Calculated properties

According to HSE06 on r2SCAN geometries, an O atom (bonded to 2 In and 2 Zn at 1.90 to 2.28 Å) (the higher in coupling of 2 such) in amorphous InGaZnO4 generated with a cooling rate of 270 K/ps (quenched, defect-free, sample ID 6) (remark: such values missed their lab check; a learned potential made the glass) has a quadrupole coupling C_Q of ¹⁷O of 1.33 MHz.